Calculations on TiCuAg in P4/nmm, No. 129 with DFT-r2SCAN yield a stiffness matrix element C11 of 183 GPa, a stiffness matrix element C12 of 78.1 GPa, a stiffness matrix element C13 of 111 GPa, a stiffness matrix element C33 of 147 GPa, a stiffness matrix element C44 of 69.9 GPa and a stiffness matrix element C66 of 43.4 GPa.

With r2SCAN+U, we obtain for Fe3TiO6 in P1, No. 1 a stiffness matrix element C11 of 338 GPa, a stiffness matrix element C12 of 166 GPa, a stiffness matrix element C13 of 141 GPa, a stiffness matrix element C22 of 307 GPa, a stiffness matrix element C23 of 134 GPa and a stiffness matrix element C33 of 291 GPa.

With DFT-r2SCAN, we obtain for Mg3Zn8Sn in P3m1, No. 156 a stiffness matrix element C11 of 111 GPa, a stiffness matrix element C12 of 55.7 GPa, a stiffness matrix element C13 of 53.8 GPa, a stiffness matrix element C33 of 103 GPa, a stiffness matrix element C44 of 18.1 GPa and a stiffness matrix element C14 of 0.8 GPa.

With DFT-r2SCAN, we obtain for Sr4GeN4 in P21/c, No. 14 a stiffness matrix element C46 of 13.5 GPa.

With DFT-r2SCAN, we obtain for delta-yttrium sulfide in P21/m, No. 11 a stiffness matrix element C46 of 0.0 GPa.

With r2SCAN+rVV10, we obtain for PbSe3 in P21/m, No. 11 a stiffness matrix element C11 of 70.4 GPa, a stiffness matrix element C12 of 4.6 GPa, a stiffness matrix element C13 of 2.2 GPa, a stiffness matrix element C22 of 47.3 GPa, a stiffness matrix element C23 of 18.9 GPa and a stiffness matrix element C33 of 25.1 GPa.

With r2SCAN+rVV10, we obtain for Tl3La2BiS6 in C2/m a stiffness matrix element C46 of 12.3 GPa.

With DFT-r2SCAN, we obtain for Ti4RhZn in P4/mmm, No. 123 a stiffness matrix element C11 of 246 GPa, a stiffness matrix element C12 of 91.6 GPa, a stiffness matrix element C13 of 115 GPa, a stiffness matrix element C33 of 172 GPa, a stiffness matrix element C44 of 102 GPa and a stiffness matrix element C66 of 77.8 GPa.

Calculations on diiron silicide in P4/mmm, No. 123 with DFT-r2SCAN yield a stiffness matrix element C11 of 347 GPa, a stiffness matrix element C12 of 160 GPa, a stiffness matrix element C13 of 174 GPa, a stiffness matrix element C33 of 357 GPa, a stiffness matrix element C44 of 130 GPa and a stiffness matrix element C66 of 138 GPa.

With r2SCAN+rVV10, we obtain for C11H15Cl2NO2 in P21, No. 4 a stiffness matrix element C44 of 5.2 GPa, a stiffness matrix element C55 of 4.6 GPa, a stiffness matrix element C66 of 4.3 GPa, a stiffness matrix element C15 of 3.8 GPa, a stiffness matrix element C25 of 2.2 GPa and a stiffness matrix element C35 of 0.7 GPa.

With DFT-r2SCAN, we obtain for SrAg2ScF8 in P-1, No. 2 a stiffness matrix element C11 of 37.9 GPa, a stiffness matrix element C12 of 33.3 GPa, a stiffness matrix element C13 of 47.1 GPa, a stiffness matrix element C22 of 109 GPa, a stiffness matrix element C23 of 51.5 GPa and a stiffness matrix element C33 of 149 GPa.

Calculations on KLaSiS4 in P21, No. 4 with r2SCAN+rVV10 yield a stiffness matrix element C44 of 11.3 GPa, a stiffness matrix element C55 of 15.7 GPa, a stiffness matrix element C66 of 12.3 GPa, a stiffness matrix element C15 of -11.1 GPa, a stiffness matrix element C25 of 1.3 GPa and a stiffness matrix element C35 of -0.1 GPa.

With r2SCAN+rVV10, we obtain for SrCa2Te3 in Immm a stiffness matrix element C11 of 72.3 GPa, a stiffness matrix element C12 of 12.9 GPa, a stiffness matrix element C13 of 34.2 GPa, a stiffness matrix element C22 of 93.0 GPa, a stiffness matrix element C23 of 12.8 GPa and a stiffness matrix element C33 of 72.7 GPa.

With DFT-r2SCAN, we obtain for Re3P4 in C2/m a stiffness matrix element C44 of 162 GPa, a stiffness matrix element C55 of 174 GPa, a stiffness matrix element C66 of 169 GPa, a stiffness matrix element C15 of -42.3 GPa, a stiffness matrix element C25 of 21.8 GPa and a stiffness matrix element C35 of 2.5 GPa.

With DFT-r2SCAN, we obtain for cesium hexafluoroniobate in R-3, No. 148 a stiffness matrix element C15 of -0.9 GPa.

With DFT-r2SCAN, we obtain for GaSiO3 in P-31m, No. 162 a stiffness matrix element C11 of 375 GPa, a stiffness matrix element C12 of 108 GPa, a stiffness matrix element C13 of 73.3 GPa, a stiffness matrix element C33 of 223 GPa, a stiffness matrix element C44 of 44.3 GPa and a stiffness matrix element C15 of -19.9 GPa.

With DFT-r2SCAN, we obtain for Sc6TiIn5 in Cmmm a stiffness matrix element C44 of 64.5 GPa, a stiffness matrix element C55 of 67.7 GPa and a stiffness matrix element C66 of 15.7 GPa.

Calculations on Ba4Nb2O9 in P-3m1 with DFT-r2SCAN yield a stiffness matrix element C11 of 167 GPa, a stiffness matrix element C12 of 58.9 GPa, a stiffness matrix element C13 of 51.1 GPa, a stiffness matrix element C33 of 120 GPa, a stiffness matrix element C44 of 41.8 GPa and a stiffness matrix element C14 of 2.2 GPa.

Calculations on MgGeTeO6 in P-31c, No. 163 with DFT-r2SCAN yield a stiffness matrix element C11 of 332 GPa, a stiffness matrix element C12 of 135 GPa, a stiffness matrix element C13 of 58.8 GPa, a stiffness matrix element C33 of 173 GPa, a stiffness matrix element C44 of 59.9 GPa and a stiffness matrix element C15 of -4.4 GPa.

Calculations on Ti5VMn6 in Immm, No. 71 with DFT-r2SCAN yield a stiffness matrix element C11 of 146 GPa, a stiffness matrix element C12 of 22.7 GPa, a stiffness matrix element C13 of 40.6 GPa, a stiffness matrix element C22 of 148 GPa, a stiffness matrix element C23 of 15.9 GPa and a stiffness matrix element C33 of 152 GPa.

Calculations on AuO in C2/m, No. 12 with r2SCAN+rVV10 yield a stiffness matrix element C11 of 53.7 GPa, a stiffness matrix element C12 of 35.8 GPa, a stiffness matrix element C13 of 65.4 GPa, a stiffness matrix element C22 of 222 GPa, a stiffness matrix element C23 of 68.8 GPa and a stiffness matrix element C33 of 151 GPa.

Calculations on lithium tetrachloroaluminate in P21/c, No. 14 with DFT-r2SCAN yield a stiffness matrix element C46 of -0.1 GPa.

Calculations on BaMgCoF6 in C2/c with r2SCAN+U yield a stiffness matrix element C44 of 33.0 GPa, a stiffness matrix element C55 of 32.5 GPa, a stiffness matrix element C66 of 24.3 GPa, a stiffness matrix element C15 of 13.8 GPa, a stiffness matrix element C25 of -14.1 GPa and a stiffness matrix element C35 of -0.8 GPa.

Calculations on Cs3Pb2(CO3)3I in C2/m, No. 12 with DFT-r2SCAN yield a stiffness matrix element C44 of 6.8 GPa, a stiffness matrix element C55 of 6.9 GPa, a stiffness matrix element C66 of 7.8 GPa, a stiffness matrix element C15 of 0.4 GPa, a stiffness matrix element C25 of -0.9 GPa and a stiffness matrix element C35 of -5.1 GPa.